{"compound": "a-Ga-Zn-O (cation ratio Ga:Zn = 1:5)", "system": "O atom (of a hydroxyl; neighbours Zn at 1.93 Å (which has 4 O), Zn at 2.06 Å (4 O); H at 0.988 Å; 0.99 Å from the defect) at interstitial H (charge -1; as a hydroxyl; nearest metals Zn at 2.4 Å, Zn at 2.4 Å, Zn at 2.6 Å, Zn at 2.6 Å and Zn at 3.3 Å)", "method": "r2SCAN ΔSCF", "remark": "a learned potential made the glass; it may ionize in a larger cell; metals trap two of the electrons, and in HSE06 such forms are almost never as stable as charge +1; includes a lasting rearrangement of the glass; without the cell's charged background, about 0.2 eV higher per unit of positive charge", "oxygen 1s core-level binding energy minus its mean value in the film without defects [eV]": 0.43}
{"compound": "Ge(100)-(2×1) slab with one OH at the same end of every dimer in a row and one H at the opposite end", "system": "O atom (in ClMoO2; bonded to Mo; one of 2 alike) of the adsorbed product of the step O-H* + MoO2Cl2 → O-MoO2Cl* + HCl, coverage = 0.78/nm2", "method": "PBEsol ΔSCF on r2SCAN+rVV10 geometries", "remark": "not checked against measurements; the product may have lower forms; less sure, as electrons probably drifted into a level that the hole pulls down", "E_B(O 1s) − E_B(O 1s, O bonded to Mo in MoO2Cl2 gas) [eV]": -3.18}
{"compound": "non-crystalline ZrO2 layer over a non-crystalline Al2O3 underlayer", "system": "O atom (bonded to 2 Al at 1.81 to 1.88 Å and 1 Zr at 2.22 Å; 4.4 Å from the defect's centre; 1.5 Å into the amorphous Al2O3 from the interface) at an O vacancy (charge +2; 0.6 Å into the amorphous ZrO2 from the interface) in a stack", "method": "HSE06 ΔSCF", "remark": "atoms' shifts narrowly missed their lab check; one small model of the interface; includes a wider rearrangement of the stack", "O 1s CLS vs. the same atom with the defect absent [eV]": 0.72}
{"compound": "amorphous In-Ga-Zn-O (In:Ga:Zn = 2:1:2)", "system": "O atom (neighbours Ga at 1.82 Å (which has 4 O), Zn at 1.99 Å (4 O), In at 2.06 Å (5 O)), quenched, defect-free, sample ID 1", "method": "LAK ΔSCF on r2SCAN geometries", "remark": "not checked against measurements; a learned potential made the glass", "oxygen 1s core-level binding energy minus its mean value in the film without defects [eV]": -0.10}